Computed values

Crystal  Symmetry  System  Theory  Result
PbSiGe2  P3m1  (11-20) surface, 4.2 Å film  DFT (PBEsol)  nearest-neighbor distance averaged over all atoms 2.439 Å; slab thickness between the outermost nuclei 2.804 Å; shortest interatomic distance d_min 2.350 Å
CsTlClI  #99  (110) slab, 7.0 Å thick  DFT (PBE)  nearest-neighbor distance averaged over all atoms 3.146 Å; slab thickness between the outermost nuclei 3.543 Å; shortest interatomic distance d_min 2.918 Å
ruthenium diboride (RuB2)  #59  (100) slab, 5.7 Å thick  r2SCAN meta-GGA  nearest-neighbor distance averaged over all atoms 1.850 Å; slab thickness between the outermost nuclei 4.121 Å; shortest interatomic distance d_min 1.700 Å
HfSnS2Se2  Pm  sheet, 1 layer  PBE+D3(BJ)  nearest-neighbor distance averaged over all atoms 2.582 Å; thickness d from the bottommost to the topmost atom 3.117 Å; unit-cell edge length a 3.663 Å; b-axis lattice constant 6.548 Å
CuPt-ordered InAlP2  R3m  (11-20) surface, 8.1 Å film  DFT (PBE)  nearest-neighbor distance averaged over all atoms 2.404 Å; slab thickness between the outermost nuclei 6.821 Å; shortest interatomic distance d_min 2.344 Å
In2CS  #160  (11-20) slab, 11.5 Å thick  DFT (PBE)  nearest-neighbor distance averaged over all atoms 2.272 Å; slab thickness between the outermost nuclei 10.05 Å; shortest interatomic distance d_min 2.123 Å
ordered TaMoAs0.5P1.5  #8  (010) slab, 5.0 Å thick  DFT (PBEsol)  nearest-neighbor distance averaged over all atoms 2.420 Å; slab thickness between the outermost nuclei 3.959 Å; shortest interatomic distance d_min 2.338 Å
orthorhombic ZnSiN2  Pna21  (010) surface, 12.6 Å film  DFT (PBE)  nearest-neighbor distance averaged over all atoms 1.802 Å; slab thickness between the outermost nuclei 11.51 Å; shortest interatomic distance d_min 1.663 Å
Ag2CuAl  #119  (100) slab, 7.7 Å thick  DFT (PBEsol)  nearest-neighbor distance averaged over all atoms 2.671 Å; slab thickness between the outermost nuclei 5.874 Å; shortest interatomic distance d_min 2.661 Å
ordered W0.5Mo0.5S1.25Se0.75  #8  free-standing 2D crystal, 2-layer  r2SCAN+D3(BJ)  nearest-neighbor distance averaged over all atoms 2.431 Å; thickness d from the bottommost to the topmost atom 9.659 Å; avg. interlayer spacing 6.356 Å
TaNbCN  #166  (11-20) slab, 7.8 Å thick  DFT (PBEsol)  nearest-neighbor distance averaged over all atoms 2.102 Å; slab thickness between the outermost nuclei 6.352 Å; shortest interatomic distance d_min 2.072 Å
MgNiF4  #65  (100) slab, 13.2 Å thick  DFT (PBE)  nearest-neighbor distance averaged over all atoms 1.984 Å; slab thickness between the outermost nuclei 12.54 Å; shortest interatomic distance d_min 1.917 Å
Ga2Al3Sb5  C2  (100) surface, 19.4 Å film  DFT (PBEsol)  nearest-neighbor distance averaged over all atoms 2.660 Å; slab thickness between the outermost nuclei 18.24 Å; shortest interatomic distance d_min 2.616 Å
cobalt(II) iodide (CoI2)  #164  free-standing 2D crystal, 2-layer  rev-vdW-DF2  nearest-neighbor distance averaged over all atoms 2.649 Å; thickness d from the bottommost to the topmost atom 9.197 Å; avg. interlayer spacing 6.287 Å
TaPtAl2  Pmc21  (010) surface, 5.7 Å film  DFT (PBEsol)  nearest-neighbor distance averaged over all atoms 2.602 Å; slab thickness between the outermost nuclei 4.011 Å; shortest interatomic distance d_min 2.546 Å
Au2AgSn  #63  (001) slab, 9.9 Å thick  DFT (PBEsol)  nearest-neighbor distance averaged over all atoms 2.890 Å; slab thickness between the outermost nuclei 7.368 Å; shortest interatomic distance d_min 2.873 Å